Computed values

Ga2S2Te (Cc), +1.5% uniaxial strain along [100] by DFT-HSE06 (remark: doubtful: two programs disagree under PBEsol) → average nearest-neighbour interatomic distance 2.321 angstrom, shortest S nearest-neighbour distance 2.218 angstrom
La₆Ge₂SeS₃ (C2, monoclinic) by DFT-PBEsol → E_f -1.77 eV per atom